Q: What does MACE-MPA-0 (machine-learned potential) give for hexagonal Mo3 N7 W4 in #187?
A: The Hill shear modulus is 207.4 GPa, the polycrystalline Young's modulus (Hill) is 539.5 GPa, the second-order elastic constant C11 is 717.8 GPa, the second-order elastic constant C12 is 356.7 GPa, the second-order elastic constant C13 is 248.1 GPa and the second-order elastic constant C33 is 927.2 GPa.

Task: estimate the DFT-PBEsol result for rhombohedral Ga2 In1 O6 Sc1 in #146.
Answer: Hill shear modulus 75.25 GPa, polycrystalline Young's modulus (Hill) 198.3 GPa, second-order elastic constant C11 325.0 GPa, second-order elastic constant C12 165.5 GPa, second-order elastic constant C13 110.5 GPa and second-order elastic constant C33 243.7 GPa

Task: estimate the DFT-PBEsol result for LiAg2Br3 in Cmmm.
Answer: Hill shear modulus 12.16 GPa, polycrystalline Young's modulus (Hill) 33.45 GPa, ν_VRH 0.375, isotropic aggregate VP 3.261 km s⁻¹ and polycrystalline transverse sound velocity 1.458 km s⁻¹

Task: estimate the MEAM (force field) result for trigonal Co1 Cu1 in #164.
Answer: Hill shear modulus 65.34 GPa, polycrystalline Young's modulus (Hill) 174.5 GPa, second-order elastic constant C11 285.4 GPa, second-order elastic constant C12 135.8 GPa, second-order elastic constant C13 119.8 GPa and second-order elastic constant C33 270.8 GPa

Task: estimate the PET-OMat-S (machine-learned potential) result for rhombohedral N7 Sc4 Y3 in #160.
Answer: Hill shear modulus 130.0 GPa, polycrystalline Young's modulus (Hill) 312.1 GPa, second-order elastic constant C11 346.4 GPa, second-order elastic constant C12 92.90 GPa, second-order elastic constant C13 79.65 GPa and second-order elastic constant C33 363.8 GPa

Task: estimate the SevenNet-l3i5+D3(BJ) (machine-learned potential) result for rhombohedral Bi1 Sb3 Se6 in #160.
Answer: Hill shear modulus 19.07 GPa, polycrystalline Young's modulus (Hill) 49.81 GPa, second-order elastic constant C11 77.26 GPa, second-order elastic constant C12 31.94 GPa, second-order elastic constant C13 32.25 GPa and second-order elastic constant C33 48.34 GPa

Q: What does PET-OMat-S (machine-learned potential) give for Pd4SiGe3 in P21/m?
A: The Hill shear modulus is 44.36 GPa, the polycrystalline Young's modulus (Hill) is 119.2 GPa and the ν_VRH is 0.343.

Q: What does MACE-MPA-0 (machine-learned potential) give for monoclinic Al2 Nb1 O8 Ta1 in #3?
A: The Hill shear modulus is 85.87 GPa, the polycrystalline Young's modulus (Hill) is 224.3 GPa and the frequency of the highest optical mode at Γ in the computed cell is 796.7 cm⁻¹.

Task: estimate the PET-OMat-S (machine-learned potential) result for tetragonal Cu1 Sn2 Zr1 in #129.
Answer: Hill shear modulus 42.19 GPa, polycrystalline Young's modulus (Hill) 109.7 GPa, second-order elastic constant C11 150.9 GPa, second-order elastic constant C12 68.51 GPa, second-order elastic constant C13 66.68 GPa and second-order elastic constant C33 122.8 GPa

Q: What does DFT-PBEsol give for cubic ordered HgTe₀.₇₅Se₀.₂₅ in #215 (remark: doubtful)?
A: The Hill shear modulus is 11.07 GPa, the polycrystalline Young's modulus (Hill) is 30.65 GPa, the ν_VRH is 0.385, the isotropic aggregate VP is 2.731 km s⁻¹, the polycrystalline transverse sound velocity is 1.181 km s⁻¹ and the elastic-constant Debye temperature TD is 123.8 K.

Q: What does MACE-MPA-0+D3(BJ) (machine-learned potential) give for monoclinic bismuth orthoniobate in #13?
A: The Hill shear modulus is 53.60 GPa, the polycrystalline Young's modulus (Hill) is 143.1 GPa, the ν_VRH is 0.335, the isotropic aggregate VP is 5.326 km s⁻¹, the polycrystalline transverse sound velocity is 2.655 km s⁻¹ and the elastic-constant Debye temperature TD is 374.2 K.

Q: What does PET-OMAD-S (machine-learned potential) give for rhombohedral As1 Ga2 In3 Sb4 in #160?
A: The Hill shear modulus is 21.58 GPa, the polycrystalline Young's modulus (Hill) is 55.65 GPa, the second-order elastic constant C11 is 74.49 GPa, the second-order elastic constant C12 is 28.79 GPa, the second-order elastic constant C13 is 25.62 GPa and the second-order elastic constant C33 is 88.26 GPa.